## α-cristobalite SiO2(101) with 4.9 single silanols per nm², reaction O-SiH2(NEt2)* + NH3 → O-SiH(NH2)(NEt2)* + H2 (co-reactant's ligand exchange; following O-H* + SiH2(NEt2)2 → O-SiH2(NEt2)* + HNEt2; the grafted Si is bonded to one O of the surface), 1.63 nm² cell
HSE06-D3(BJ)//r2SCAN+rVV10 with a ωB97M-V cluster correction results
remark: not checked against measurements
E_ads before reaction (negative = bound): -0.69 eV
ΔE_rxn (separated reactants → separated products): -0.69 eV
ΔE_rxn from separated reactants to products still adsorbed on the surface: -0.77 eV
desorption energy of the gas-phase product: 0.08 eV

## clean Ge(111)-2×2 with adatoms, reaction GeH3CH3(g) → GeH2CH3* + H* (dissociative adsorption; GeH2CH3 goes to the Ge rest atom and H to the Ge adatom) at an adatom and the nearest rest atom (bare Ge and bare Ge), 1.66 nm² cell
HSE06-D3(BJ)//r2SCAN+rVV10 results
remark: not checked against measurements
reactant adsorption energy (negative if bound): -0.44 eV
reaction energy ΔE, separated reactants → product: -1.33 eV

## β-Si3N4(0001) surface terminated with 6.0 Cl and 6.0 NH per nm², etch step Cl2(g) → Cl (near the surface, with no covalent bond to it) + Cl (on the site's own Si), with the surface's Si-Cl parted, which frees Cl, where Cl isn't free, but shares its unpaired electron with Cl, 2.6 Å away (the first reaction of Cl2 near the Si-N back bond (to *N) of (*N)2(*NH)SiCl), 1.50 nm² surface cell
HSE06-D3(BJ)//r2SCAN+rVV10 with a ωB97M-V cluster correction results
remark: not checked against measurements
reactant adsorption energy before reaction (negative means binding): -0.21 eV

## 2×1-reconstructed Si(001), otherwise H-terminated, reaction GeH3SiH3(g) → GeH3* + SiH3* (dissociative adsorption) at neighbouring atoms of two dimers in one row (bare Si and bare Si), 2.36 nm² surface cell
RPBE//r2SCAN+rVV10 results
remark: not checked against measurements
reactant adsorption energy (negative if bound): 0.11 eV
E(product, best site found) − E(separated reactants): -2.08 eV